Simulation summary

r²SCAN+rVV10 shifted to the HSE06 gap predicts that K3LaPr2Te6 [C2/m, #12] has a refractive index n for 589 nm light polarised normal to (001) of 2.60, a nb(589 nm) of 2.91 and a RI at 589 nm (along a) of 2.91. HSE06 gives As2MnO8Sr [C2/m, #12] a magnitude of the largest Mn magnetic moment within atomic spheres of 2.59 μB.